Benchmark for 4H-SiC (P63mc)

Electronic dielectric constant
- lab: 6.78 (4H, along c)
- calculated, DFT-HSE06: 6.47
- calculated, PBE+D3(BJ): 7.07
- calculated, DFT (LDA): 7.139
- calculated, PBEsol+D3(BJ): 7.221
- calculated, DFT-r2SCAN: 6.62
- calculated, r2SCAN, on the structure from r2SCANh: 6.6
- calculated, DFT-PBE: 7.101
- calculated, AM05: 7.186
- calculated, DFT-PBEsol: 7.2
- calculated, r2SCAN shifted to the HSE06 gap: 6.25

Lattice constant a
- lab: 3.081 Å (4H)
- lab: 3.07 Å (4H, 300 K)
- lab: 3.08 Å (4H, may contain about 1 at% Al, X-ray diffraction)
- calculated, DFT-PBE: 3.094 Å
- calculated, DFT-PBEsol: 3.08 Å
- calculated, DFT-HSE06: 3.071 Å
- calculated, rev-vdW-DF2: 3.089 Å
- calculated, DFT (LDA): 3.063 Å
- calculated, DFT-r2SCAN: 3.077 Å

Thermal expansion at 300 K
- lab: 4 10⁻⁶/K (4H)
- lab: 4.67 10⁻⁶/K (4H, n-type)
- lab: 4.47 10⁻⁶/K (4H)
- calculated, DFT-PBEsol: 2.27 10⁻⁶/K
- calculated, DFT-r2SCAN: 2.5 10⁻⁶/K
- calculated, PET-OMAD-S (machine-learned potential): 2.358 10⁻⁶/K

Lattice constant c
- lab: 10.05 Å (4H)
- lab: 10.053 Å (4H, 300 K, X-ray diffraction)
- lab: 10.115 Å (4H)
- lab: 10.1 Å (4H, 300 K)
- calculated, DFT (LDA): 10.03 Å
- calculated, DFT-HSE06: 10.05 Å
- calculated, rev-vdW-DF2: 10.12 Å
- calculated, DFT-PBE: 10.13 Å
- calculated, DFT-PBEsol: 10.08 Å
- calculated, DFT-r2SCAN: 10.07 Å

Static dielectric constant
- lab: 9.7 (4H, 300 K)
- calculated, DFT-r2SCAN: 9.96
- calculated, DFT-PBE: 10.55
- calculated, DFT-PBEsol: 10.6
- calculated, PBE+D3(BJ): 10.42
- calculated, DFT (LDA): 10.46

C33
- lab: 553 GPa (4H, 300 K)
- lab: 547 GPa (4H, 298 K, Brillouin scattering)
- lab: 565 GPa (hexagonal (4H, 6H), single crystal, one value given for both 4H and 6H)
- calculated, DFT-r2SCAN: 576 GPa
- calculated, DFT (LDA): 564.7 GPa
- calculated, PET-OMAD-S (machine-learned potential): 530.9 GPa
- calculated, PET-MAD-S 1.6 (machine-learned potential): 503.5 GPa
- calculated, PET-OMat-S (machine-learned potential): 537.5 GPa
- calculated, DFT-PBEsol: 545.8 GPa
- calculated, DFT-HSE06: 581.6 GPa
- calculated, GFN1-xTB (tight binding): 454.7 GPa